Simulation summary

Crystal, Case, Theory, Result
gaseous MnO(OH)⁻, "sextet, anion of: hydroxooxomanganese", ωB97X-D3(BJ), shortest Mn-O distance (center to ligand) 1.712 Å; longest Mn-O distance (center to ligand) 1.951 Å; O-Mn-O angle 178 degrees
gaseous MnO2F⁺, "quartet, rearranged, cation of: fluorodioxomanganese", ωB97X-D3(BJ), shortest Mn-O distance 2.204 Å; Mn-F distance 1.735 Å